Calculations on low-temperature monoclinic barium bismuth oxide in P2$_1$/c, monoclinic with HSE06 with spin–orbit coupling yield an intrinsic charge-carrier density (n$_i$, 600 K) of 2.2e+17 per cm³ and an intrinsic charge-carrier density (n$_i$, 900 K) of 2.8e+18 per cm³. Calculations on the rubidium manganese sulfide Rb$_2$Mn$_3$S$_4$ in Ibam, orthorhombic (calculated at 300 K) with r2SCAN+rVV10 yield a third-order force as a percentage of the second-order force for classical thermal displacements of 22, a percentage of the inverse lifetime of heat-carrying phonons due to four-phonon collisions of 14 and a 100 × κ$_C$/(κ$_P$ + κ$_C$) of 8. With DFT-r2SCAN, we obtain for BaSn(BO3)2 in R-3 a minimum boron–oxygen bond distance d$_{min}$ of 1.38 Å, a minimum tin–oxygen bond distance d$_{min}$ of 2.05 Å and a minimum barium–oxygen bond distance d$_{min}$ of 2.72 Å. With r2SCAN+rVV10, we obtain for the Ca-Ag-Bi compound CaAgBi in P6$_3$mc, hexagonal (calculated at 300 K) a third-order force as a percentage of the second-order force for classical thermal displacements of 23, a percentage of the inverse lifetime of heat-carrying phonons due to four-phonon collisions of 15 and a 100 × κ$_C$/(κ$_P$ + κ$_C$) of 4.